DFT results

EuPdSi (space group P213) by PBE+U → maximum atom-resolved spin moment 6.730 μ_B
RbNiZn3F9 (space group P-6c2) by PBE+U → maximum atom-resolved spin moment 1.840 μ_B
Co2InAlO5 (space group P63/mmc) by PBE+U → maximum atom-resolved spin moment 2.700 μ_B
Cu2ZnCrO4 (space group C2221) by PBE+U → maximum atom-resolved spin moment 2.160 μ_B